First-principles data

[TASK on r2SCAN geometries] F-43m SiGe host with vanadium incorporated at 3.12% of the germanium lattice positions (7.3×10²⁰ cm⁻³), periodically doped ordered alloy, neutral impurities, r2SCAN cell parameters from before doping, excluding SOC (remark: not checked against measurements): mean energy of the second-lowest majority-spin V d level in the valence band (above the valence band edge) = -0.480 eV, bottom of the second-lowest majority-spin V d level in the valence band (above the valence band edge) = -0.750 eV, top of the second-lowest majority-spin V d level in the valence band (above the valence band edge) = -0.230 eV, filling of the second-lowest majority-spin V d level in the valence band = 100 %, share on V of the second-lowest majority-spin V d level in the valence band = 63 %